Calculated properties

PBEsol+DMFT gives MgLu2RhO6 [R-3] a largest lasting moment of a d shell in the paramagnet of 0.806 μB and a largest instantaneous moment of a d shell of 1.406 μB. PBEsol+DMFT gives TiNb2N3 [Cm] a largest lasting moment of a d shell in the paramagnet of 0.151 μB, a largest instantaneous moment of a d shell of 1.573 μB and a mass enhancement of the quasiparticles of 1.165. PBEsol+DMFT gives Fe2CrCSn [P4/mmm] (-1.5% uniaxial strain along [001]) a largest lasting moment of a d shell in the paramagnet of 1.191 μB, a largest instantaneous moment of a d shell of 2.240 μB and a mass enhancement of the quasiparticles of 2.974. PBEsol+DMFT predicts that Fe3Pt2Ni [P4/mmm] has a largest lasting moment of a d shell in the paramagnet of 2.606 μB and a largest instantaneous moment of a d shell of 2.829 μB. PBEsol+DMFT gives ilmenite-type ZnMnO3 a largest lasting moment of a d shell in the paramagnet of 2.950 μB and a largest instantaneous moment of a d shell of 3.146 μB. PBEsol+DMFT gives 211 MAX phase vanadium aluminum carbide (-1% biaxial strain in the (10-10) plane) a largest lasting moment of a d shell in the paramagnet of 0.162 μB, a largest instantaneous moment of a d shell of 1.787 μB and a mass enhancement of the quasiparticles of 1.212. PBEsol+DMFT gives HfMnAu4 [C2/m] a largest lasting moment of a d shell in the paramagnet of 3.930 μB and a largest instantaneous moment of a d shell of 4.013 μB. PBEsol+DMFT gives marcasite FeS2 [Pnnm] (at 2 GPa) a largest lasting moment of a d shell in the paramagnet of 0.018 μB and a largest instantaneous moment of a d shell of 1.414 μB. PBEsol+DMFT gives Ti5AlC2 [P-6m2] a largest lasting moment of a d shell in the paramagnet of 0.161 μB, a largest instantaneous moment of a d shell of 1.691 μB and a mass enhancement of the quasiparticles of 1.144. PBEsol+DMFT predicts that NbW4 [I4/m] has a largest lasting moment of a d shell in the paramagnet of 0.074 μB, a largest instantaneous moment of a d shell of 1.698 μB and a mass enhancement of the quasiparticles of 1.015. PBEsol+DMFT predicts that Lu2Ni2Te [P-6m2] has a largest lasting moment of a d shell in the paramagnet of 0.101 μB, a largest instantaneous moment of a d shell of 1.009 μB and a mass enhancement of the quasiparticles of 1.241. PBEsol+DMFT predicts that TaNiCu4 [F-43m] has a largest lasting moment of a d shell in the paramagnet of 0.055 μB, a largest instantaneous moment of a d shell of 1.020 μB and a mass enhancement of the quasiparticles of 1.089. PBEsol+DMFT gives CoSnCl5F [P1] (at 0.5 GPa) a largest lasting moment of a d shell in the paramagnet of 2.966 μB and a largest instantaneous moment of a d shell of 2.977 μB. PBEsol+DMFT gives Ti3N [P6_322] a largest lasting moment of a d shell in the paramagnet of 0.104 μB, a largest instantaneous moment of a d shell of 1.596 μB and a mass enhancement of the quasiparticles of 1.222. PBEsol+DMFT gives L12 NiPt3 [Pm-3m] a largest lasting moment of a d shell in the paramagnet of 0.500 μB, a largest instantaneous moment of a d shell of 1.075 μB and a mass enhancement of the quasiparticles of 1.767. PBEsol+DMFT predicts that Mn2CoGe [F-43m] (+0.75% uniaxial strain along [001]) has a largest lasting moment of a d shell in the paramagnet of 3.323 μB and a largest instantaneous moment of a d shell of 3.526 μB. PBEsol+DMFT gives MgCaNi2P2 [P-3m1] a largest lasting moment of a d shell in the paramagnet of 0.057 μB, a largest instantaneous moment of a d shell of 0.944 μB and a mass enhancement of the quasiparticles of 1.224. PBEsol+DMFT gives LaIrNi [Imma] a largest lasting moment of a d shell in the paramagnet of 0.087 μB, a largest instantaneous moment of a d shell of 1.045 μB and a mass enhancement of the quasiparticles of 1.245. PBEsol+DMFT gives YTiZr [P3m1] a largest lasting moment of a d shell in the paramagnet of 0.346 μB, a largest instantaneous moment of a d shell of 1.698 μB and a mass enhancement of the quasiparticles of 1.160. PBEsol+DMFT gives ordered Cs1.5Rb0.5PdTe2 [C2] a largest lasting moment of a d shell in the paramagnet of 0.000 μB and a largest instantaneous moment of a d shell of 0.704 μB. PBEsol+DMFT gives Ti4Co3Cu [Pmmm] (+4.5% shear strain between [100] and [010]) a largest lasting moment of a d shell in the paramagnet of 0.424 μB, a largest instantaneous moment of a d shell of 1.651 μB and a mass enhancement of the quasiparticles of 1.513. PBEsol+DMFT gives TiW2CN2 [Cm] a largest lasting moment of a d shell in the paramagnet of 0.000 μB, a largest instantaneous moment of a d shell of 1.451 μB and a mass enhancement of the quasiparticles of 1.051. PBEsol+DMFT gives MnBiSbO6 [P312] a largest lasting moment of a d shell in the paramagnet of 4.839 μB and a largest instantaneous moment of a d shell of 4.855 μB. PBEsol+DMFT gives Hf3NbNi2 [Fmm2] a largest lasting moment of a d shell in the paramagnet of 0.113 μB, a largest instantaneous moment of a d shell of 1.772 μB and a mass enhancement of the quasiparticles of 1.079.